First-principles data

Sr6Ca2La in P-1 by r2SCAN → heat of formation 0.03 eV atom⁻¹
Fe3N in C2221 by r2SCAN → Fe 3d electron count per atom (filled states) 6.6, EF-referenced center of mass of the occupied Fe 3d partial DOS -3.14 eV, N 2p electron count per atom (filled states) 4.4, EF-referenced center of mass of the occupied N 2p partial DOS -6.86 eV
Ge2 Mg1 Sr1 Zn1 in I-4m2 by r2SCAN → single-crystal elastic constant C11 114 GPa, single-crystal elastic constant C12 23.0 GPa, single-crystal elastic constant C13 33.3 GPa, single-crystal elastic constant C33 101 GPa, single-crystal elastic constant C44 39.0 GPa, single-crystal elastic constant C66 28.8 GPa
B2 Eu3 N3 Rh2 in I4/mmm by r2SCAN → principal EFG component Vzz at the Rh site 10.8 ×10²¹ V/m², rhodium electric field gradient (EFG) asymmetry parameter 0.00, principal EFG component Vzz at the B site -1.93 ×10²¹ V/m², boron electric field gradient (EFG) asymmetry parameter 0.00, B quadrupolar coupling magnitude 1.89 MHz, highest pure quadrupole resonance frequency of boron 0.947 MHz
Ca2 La1 Mo1 O6 in P21/c by r²SCAN+U → hole effective mass at 13 degrees from the crystallographic c direction 2.2 m_0, hole effective mass along b 2.3 m_0, hole effective mass at 13° from the normal to the bc plane 4.8 m_0
Cd1 Cs1 Pb1 Rb1 in P21/m by r2SCAN → single-crystal elastic constant C44 10.5 GPa, single-crystal elastic constant C55 6.9 GPa, single-crystal elastic constant C66 5.4 GPa, single-crystal elastic constant C15 -2.9 GPa, single-crystal elastic constant C25 2.4 GPa, single-crystal elastic constant C35 1.6 GPa
Ga1 Pt1 Zn2 in C2/m by r2SCAN → interband ε2 at 3 eV 18, interband ε2 at 5 eV 7.3
Ag1 Br5 Cd1 K2 in Cmc21 by r²SCAN+rVV10 → effective mass of holes in the a direction 1.8 m_0, hole effective mass along c 4.7 m_0, hole effective mass along b 41 m_0
Mg1 O8 Sc2 V2 in C2 by r²SCAN+U → Sc 3d electron count per atom (filled states) 1.2, Sc 3d-band center vs. VBM (occupied states) -4.39 eV, V 3d electron count per atom (filled states) 2.9, V 3d-band center vs. VBM (occupied states) -3.87 eV, O 2p electron count per atom (filled states) 5.0, O 2p-band center vs. VBM (occupied states) -3.91 eV
Ga1 Ge1 Zr4 in P4/mcc by r2SCAN → interband ε2 at 0.5 eV 53, interband ε2 at 0.75 eV 38, interband ε2 at 1 eV 32, interband ε2 at 1.25 eV 22, interband ε2 at 1.5 eV 18, interband ε2 at 2 eV 17
Ac1 Li1 O8 Tl4 in R3m by r2SCAN → cell volume per atom 15.7 Å³ per atom
CaMnRhAs2 in I-4m2 by r2SCAN → As quadrupolar coupling magnitude 92.9 MHz, highest pure quadrupole resonance frequency of arsenic 48.2 MHz